First-principles data

[r2SCAN+rVV10] Na2SrThSe4 [P2/m]: conduction-band effective mass = 0.83 m_0